Simulation summary

| Crystal | Symmetry | System | Functional | Remark | E_vac − E_CBM [eV] | experiment |
|---|---|---|---|---|---|---|
| chalcopyrite AgGaS2 | I-42d | (110) surface, 6.0 Å film | DFT-PBE | - | 4.21 | - |
| BiSb3O4Br4 | - | 2D sheet | DFT-PBEsol | doubtful | 4.81 | - |
| HfZrS4 | C2/m | sheet, 1 layer | optB88-vdW | - | 5.52 | - |
| Hg2P3Cl | C2/c | (001) surface, t_film = 11.2 Å | HSE06@PBE | - | 4.86 | - |
| vacancy-ordered double perovskite SnCs2Cl6 | Fm-3m | (111) surface, t_film = 18.6 Å | DFT-PBE | - | 4.12 | - |
| Na3Cl2Br | I4/mmm | (110) surface, 11.4 Å film | PBE0@PBE | - | 1.18 | - |
| alpha-cristobalite SiO2 | - | (001) surface, t_film = 7.1 Å | DFT (LDA) | - | 4.93 | SiO2 (phase not stated): electron affinity = 0.9 eV |
| ScGaO3 | P3m1 | 2D sheet, thickness 1 layer | DFT-HSE06 | doubtful | 4.17 | - |
| AlInCdO4 | R3m | (11-20) surface, t_film = 5.0 Å | DFT-PBEsol | - | 4.69 | - |
| pseudobrookite-type Ti2MgO5 | - | (001) surface, t_film = 15.2 Å | DFT-PBE | - | 3.94 | - |
| MgCaH4 | P2_1/m | (001) surface, t_film = 12.0 Å | DFT-PBE | - | 2.16 | - |
| Sb2S3 | - | 2D sheet | DFT (LDA) | - | 4.96 | - |
| ordered AlTe0.25Se0.375S0.375 | Cm | 2D sheet, 2-layer | rev-vdW-DF2 | doubtful | 4.06 | - |
| Sc2BiN3 | Immm | (010) surface, t_film = 7.2 Å | DFT-HSE06 | - | 2.78 | - |
| SnGe3 | P3m1 | (11-20) surface, 4.2 Å film, hydrogen-capped | DFT-r2SCAN | - | 2.68 | - |
| B1 MgSe | - | (001) surface, t_film = 13.6 Å | rSCAN | - | 3.19 | - |